First-principles data

bare Rh(111), surface Rh atom (bonded to 9 Rh, and to O of the adsorbate; 0.1 Å above the adsorbate-free surface's top heavy atom) beside intact adsorbed EtCOOH, coverage 1.01 per nm²; RPBE ΔSCF on r²SCAN+rVV10 geometries (remark: its lab check passed, but had no case like this); core-level Rh 3d5/2 binding energy (from the Fermi level, calibrated to one measured line): 307.07 eV; core-level Rh 3d5/2 binding-energy shift (relative to the substrate's own line): -0.15 eV